First-principles data

With RPBE + defect scattering theory, we obtain for substitutional Ag in Cu (space group Fm-3m) a residual resistivity in the dilute limit of 0.096 μΩ cm per at.%.